DFT results

V_O defect in the interface region of a-SiO2 on a-InGaZnO4, interface model 2, 5.7 angstroms inside the SiO2 (amorphous) from interface 1
functional: HISS
remark: one site in one model; shallow levels aren't counted
preferred charge state for a Fermi level at the valence band top of amorphous InGaZnO4: 2 e
stable charge state at the CBM of amorphous InGaZnO4: 0.00 e